DFT results

According to r2SCAN on HSE06 geometries, a Sc–Sc defect pair (Sc_Si–Sc_Si) in 4H-SiC (space group P63mc) (4H polytype, charge -1, spin 1/2, on the quasi-cubic site of Si and the quasi-cubic site of Si, about C1 symmetry) has a spin population summed over all C atoms of 0.86 electrons, a spin population summed over all Sc atoms of 0.13 electrons and a spin population summed over all Si atoms of 0.02 electrons.